At the PET-OMat-S (machine-learned potential) level, W4NbMo5 in P4/mmm shows a wavenumber of the lowest-lying optical phonon at the Brillouin zone centre (negative if imaginary) of 56.07 cm^-1.
According to PET-OMat-S (machine-learned potential), BiFe2F9 in P321 (remark: not the ground state; doubtful: it relaxed to a cell whose proportions differ from the given one's by over 8%) has a wavenumber of the lowest-lying optical phonon at the Brillouin zone centre (negative if imaginary) of 72.89 cm^-1.
At the MACE-MPA-0 (machine-learned potential) level, BAl3P3As in P3m1 shows a wavenumber of the lowest-lying optical phonon at the Brillouin zone centre (negative if imaginary) of 66.07 cm^-1.
At the PET-OMat-S (machine-learned potential) level, Sn3Zn4SeTe6 in C2/m shows a wavenumber of the lowest-lying optical phonon at the Brillouin zone centre (negative if imaginary) of -85.19 cm^-1.
According to PET-OMat-S+D3(BJ) (machine-learned potential), C10H10Cl2CdN6O2 in P-1 (at 2 GPa) has a wavenumber of the lowest-lying optical phonon at the Brillouin zone centre (negative if imaginary) of 33.35 cm^-1.
According to MACE-MPA-0 (machine-learned potential), Hf7Co6 in R-3m has a wavenumber of the lowest-lying optical phonon at the Brillouin zone centre (negative if imaginary) of 40.65 cm^-1.
At the rVV10 level, SnMoS2Se2 in Pm shows a wavenumber of the lowest-lying optical phonon at the Brillouin zone centre (negative if imaginary) of 63.80 cm^-1.
According to PET-OMat-S (machine-learned potential), MnRh5Cu2 in I4/mmm has a wavenumber of the lowest-lying optical phonon at the Brillouin zone centre (negative if imaginary) of 118.0 cm^-1.